[r2SCAN with HSE06 band edges] tetragonal perovskite PbTiO3, Ru(Ti) defect: zero phonon line (electron capture at charge +1) = 1.72 eV, relaxation energy (electron capture at charge +1) = 0.51 eV, mean phonon energy (electron capture at charge +1) = 75 meV, lower bound on the Huang Rhys factor (electron capture at charge +1) = 6.8, classical barrier to nonradiative capture (electron capture at charge +1) = 0.71 eV, emission width at 300 K (electron capture at charge +1) = 0.49 eV
[DD-RSH-CAM] AlAs, Pd(i) defect (remark: a lower state may be missing; this method missed its lab check on levels): zero phonon line (electron capture at charge +1) = 1.85 eV, relaxation energy (electron capture at charge +1) = 0.25 eV, emission peak if radiative (electron capture at charge +1) = 1.61 eV, emission width at 300 K (electron capture at charge +1) = 0.28 eV
[DD-RSH-CAM] GeSi3 (P-4m2), Gd on Si's site, an ordered alloy, on the 2g site with 2 Si + 2 Ge neighbours at a mean 2.38 Å (remark: a charge may not be stable; this method missed its lab check on levels): zero phonon line (electron capture at charge 0) = 0.49 eV
[DD-RSH-CAM] wurtzite CdS, W(Cd) defect: zero phonon line (hole capture at charge +1) = 2.06 eV, relaxation energy (hole capture at charge +1) = 0.55 eV, mean phonon energy (hole capture at charge +1) = 36 meV, lower bound on the Huang Rhys factor (hole capture at charge +1) = 15.1, classical barrier to nonradiative capture (hole capture at charge +1) = 1.05 eV, emission peak if radiative (hole capture at charge +1) = 1.51 eV